DFT results

reaction SiCH3* → CH3* + Si* on Si-terminated C49-TiSi2(021) (axes a < c < b) by r²SCAN+rVV10//rev-vdW-DF2 (remark: not checked against measurements) -> reaction energy E<sub>rxn</sub>, non-interacting separate adsorbates -0.02 eV
bare NiSi(010), in the setting Pnma, whose b is the shortest axis, surface Si atom (bonded to 4 Ni and Si, and to F of the adsorbate; 0.1 Å above the adsorbate-free surface's top heavy atom; one of 3 alike) beside reacted SF6 (split into F3S (on Ni) and 3 × F (on Si)), coverage 0.89 per nm² by RPBE ΔSCF on r²SCAN+rVV10 geometries (remark: its lab check passed, but had no case like this; the thin slab distorts; the surface is metastable, as it has a lower form; other products may be lower) -> Si 2p3/2 XPS peak position on a Fermi-referenced binding-energy scale calibrated with one measured line 100.10 eV, silicon 2p3/2 core-electron binding energy shift (ΔCEBE) from the same level in the substrate 0.43 eV
InGaZnO<sub>4</sub> in the amorphous phase, In atom (bonded to 6 O; 3.55 Å from the defect) at an O vacancy holding one H (charge +1; as H on metal; the missing O was bonded to 2 In, 1 Ga and 1 Zn; nearest metals In at 2.0 Å, Zn at 2.1 Å, Ga at 2.2 Å, In at 2.8 Å and Zn at 3.2 Å) by r2SCAN (remark: not checked against measurements; a learned potential made the glass; without the cell's charged background, about 0.2 eV higher per unit of positive charge; with the core hole its sign may differ) -> initial-state In 1s core-level shift (CLS) from the mean In binding energy in the defect-free film 0.08 eV, In 1s binding energy shift without final-state effects, relative to the same atom in the absence of the defect 0.10 eV
the gas-phase ion-pair formation e⁻ + LaCl2(NMe2) → LaCl2⁺ + NMe2⁻ + e⁻ by CCSD(T)//ωB97X-D3(BJ) (remark: not checked against measurements) -> reaction threshold energy from thermochemistry at 0 K 9.23 eV
a-Si<sub>2</sub>N<sub>2</sub>O with NH<sub>2</sub>, OH and NH surface densities of 1.7, 3.4 and 3.4 nm⁻², reaction O-H* + MoOCl4 → O-MoCl4(OH)*, 1.18 nm² supercell, gas pressure 10 Pa by transition-state theory on rev-vdW-DF2//r²SCAN+rVV10 (remark: this method missed its lab check on sticking probabilities; a higher saddle may lie on the way; its edge-sharing tetrahedra may be unusually reactive; one patch of a glass that a learned potential made; the slab has a lower form; with estimated vibrations) -> lg(k/s⁻¹) for the reaction starting from the adsorbed state, 250 °C 6.4
bixbyite indium oxide, oxygen divacancy, net spin moment: 1 μB for charge +3, 0 μB for charge +2, metastable defect configuration for charge +3 by HSE06 (remark: one charge is never the lowest (negative U); the pair isn't bound at some charges; the host also self-traps holes; such energies were too low in their lab check) -> vertical emission energy for radiative hole capture at charge state +2 0.55 eV, vertical optical ionization energy, hole to the valence band, initial charge state +3 1.88 eV
alumina (Al<sub>2</sub>O<sub>3</sub>), O primary knock-on atom (PKA), corundum structure, bonded to 4 Al, 190-atom cell at 0 K by r²SCAN molecular dynamics (remark: this method missed its lab check in oxides; the damage healed quickly in one run near room temperature) -> lowest threshold displacement energy (for any lasting damage, of 12 directions tried) 21.6 eV, lowest threshold displacement energy (for a Frenkel pair, not necessarily of the struck atom, of 12 directions tried) 21.6 eV
cubic cobalt monosilicide (CoSi) [P2<sub>1</sub>3, cubic], freestanding 2.41-nm-thick (100)-oriented thin film, 44 atomic planes, Co/Si-terminated top and bottom, each cut 0.87 Å above the next Co/Si plane, 300 K, J ∥ higher-σ in-plane <100> axis, site-projected within atomic spheres by r2SCAN (remark: magnetic here, unlike the bulk, perhaps spuriously; functionals differ widely on its moments) -> ballistic conductance projected onto layer 13 from the top (Co), normalised to the total 2.2 %, ballistic conductance projected onto layer 14 from the top (Si), normalised to the total 0.1 %, ballistic conductance projected onto layer 15 from the top (Si), normalised to the total 0.1 %, ballistic conductance projected onto layer 16 from the top (Co), normalised to the total 2.2 %, ballistic conductance projected onto layer 17 from the top (Co), normalised to the total 2.1 %, ballistic conductance projected onto layer 18 from the top (Si), normalised to the total 0.1 %
4-layer MoSe<sub>2</sub> with AbA CaC AbA BaB stacking, stacking listed bottom to top, anions in uppercase by optB86b-vdW (remark: not checked against measurements) -> interlayer spacing between layers 1 and 2 from the bottom (nearest atomic planes) 3.168 Å, interlayer spacing between layers 2 and 3 from the bottom (nearest atomic planes) 3.169 Å, interlayer spacing between layers 3 and 4 from the bottom (nearest atomic planes) 3.172 Å
an α-In2Se3-type monolayer of In2S3, at -4% biaxial strain, relaxed from a polar start, fourfold metal below and sixfold above by HSE06 on r²SCAN+rVV10 geometries (remark: not checked against measurements; another form is lower than the polar one) -> perpendicular 2D polarization P<sub>⊥</sub> (positive from bottom to top) -15.49 pC/m, change in electrostatic potential from the vacuum below to the vacuum above -1.749 V
AlCl3 + CuCl → AlCl4 + Cu reaction with all species adsorbed on Al-terminated θ-CuAl2(001) by RPBE//rev-vdW-DF2 (remark: the surface itself rearranges) -> activation barrier from reactants adsorbed at infinite separation 0.78 eV
Ti-site Zn in amorphous Ti<sub>42</sub>C<sub>17</sub>N<sub>41</sub>, arithmetic mean over sites by r2SCAN (remark: not checked against measurements; a learned potential made the glass) -> E<sub>sub</sub> with μ_Zn and μ_Ti set to the bulk elements 3.68 eV